{"formula": "YAlSi2", "sg": "P-3m1", "case": "(0001) surface, ending in Al over Si", "xc": "r²SCAN", "surface energy [J m-2]": 0.79}
{"formula": "magnesium tetraphosphide (MgP4)", "sg": "#14", "case": "(001) facet, P-terminated, with 2 P beneath, from the bulk band edges", "xc": "r²SCAN", "CBM depth below vacuum [eV]": 4.58}
{"formula": "ordered Sr1.5Ca0.5Ge", "sg": "#72", "case": "(121) facet, Sr-terminated, with Sr and SrCa beneath", "xc": "r²SCAN", "surface energy [J m-2]": 0.53}
{"formula": "Sn(PF6)F", "sg": "#1", "case": "Cl replacing F, at (0.54, 0.92, 0.87), Wyckoff 1a", "xc": "DD-RSH-CAM", "(0/2+) thermodynamic transition level above the valence band edge [eV]": 2.67, "(0/2+) thermodynamic transition level below the conduction band edge [eV]": 5.73}